{"formula": "Nb₃Mo₄", "sg": "No. 148", "xc": "MACE-MPA-0 (machine-learned potential)", "formation enthalpy [eV atom⁻¹]": -0.11}
{"formula": "ZrRhAl₅", "sg": "No. 123", "xc": "DFT-PBEsol", "formation enthalpy [eV atom⁻¹]": -0.63}
{"formula": "Sc₅BiSb₃Te", "sg": "No. 8", "xc": "DFT (r2SCAN)", "formation enthalpy [eV atom⁻¹]": -1.13}
{"formula": "VMo2", "sg": "C2/m", "xc": "DFT (r2SCAN)", "formation enthalpy [eV atom⁻¹]": -0.13}
{"formula": "TiHf₂NbO₈", "sg": "No. 65", "xc": "hybrid DFT (HSE06)", "remark": "doubtful: it includes the strain energy of another functional's geometry", "formation enthalpy [eV atom⁻¹]": -3.25}
{"formula": "ordered Hf₀.₅Ti₀.₅V₅", "sg": "No. 12", "xc": "WC", "remark": "doubtful: it includes the strain energy of another functional's geometry", "formation enthalpy [eV atom⁻¹]": 0.09}
{"formula": "Fe₁₃Sn₃", "sg": "No. 221", "xc": "DFT-PBEsol", "formation enthalpy [eV atom⁻¹]": 0.03}
{"formula": "Ca₂AsH", "sg": "No. 129", "xc": "r2SCAN+rVV10", "formation enthalpy [eV atom⁻¹]": -1.14}
{"formula": "ZrMnZn₄", "sg": "No. 216", "xc": "hybrid DFT (HSE06)", "remark": "doubtful: it includes the strain energy of another functional's geometry", "formation enthalpy [eV atom⁻¹]": -0.05}
{"formula": "Rb₂CaSn₂Se₄", "sg": "No. 12", "xc": "SevenNet-0 (machine-learned potential)", "formation enthalpy [eV atom⁻¹]": -1.08}
{"formula": "Ge₄SeSTe₂", "case": "2D slab", "xc": "DFT (r2SCAN)", "remark": "doubtful: it includes the strain energy of another functional's geometry", "formation enthalpy [eV atom⁻¹]": -0.01}
{"formula": "SrCuMnTe₃", "sg": "No. 11", "xc": "r2SCAN+rVV10", "remark": "doubtful: it includes the strain energy of another functional's geometry", "formation enthalpy [eV atom⁻¹]": -0.84}
{"formula": "TiNi₅", "sg": "No. 65", "xc": "DFT (r2SCAN)", "formation enthalpy [eV atom⁻¹]": -0.27}
{"formula": "Sc₃BiSeS₅", "sg": "No. 11", "xc": "PET-OMat-S (machine-learned potential)", "formation enthalpy [eV atom⁻¹]": -1.45}
{"formula": "Mg₃Y₃Pd₂Au", "sg": "No. 189", "xc": "mBEEF", "remark": "doubtful: it includes the strain energy of another functional's geometry", "formation enthalpy [eV atom⁻¹]": -0.81}
{"formula": "InAlPSb", "sg": "No. 156", "xc": "DFT-PBEsol", "formation enthalpy [eV atom⁻¹]": -0.12}